Calculated properties

PET-OMat-S (machine-learned potential) gives MnCu3Fe2Ge6 [C2/m] a Voigt–Reuss–Hill shear modulus of 49.93 GPa, a Young's modulus (Voigt–Reuss–Hill average) of 129.0 GPa, a Γ-point frequency of the computational cell's topmost phonon branch of 334.2 cm-1, an energy of mixing ΔE_mix (reference states: Mn2FeGe3 and Cu2FeGe3, both in space group Cmmm) of 5.825 meV atom⁻¹, a Poisson's ratio (Hill) of 0.292 and a polycrystalline longitudinal sound velocity of 4.830 km/s.

PET-MAD-S 1.6 (machine-learned potential) predicts that La3YSc4Pt8 [I4/mmm] has a Voigt–Reuss–Hill shear modulus of 27.98 GPa, a Young's modulus (Voigt–Reuss–Hill average) of 76.85 GPa, a Γ-point frequency of the computational cell's topmost phonon branch of 247.3 cm-1, an energy of mixing ΔE_mix (reference states: YScPt2 and LaScPt2, both in space group P4/mmm) of 7.995 meV atom⁻¹, a Poisson's ratio (Hill) of 0.374 and a polycrystalline longitudinal sound velocity of 3.482 km/s.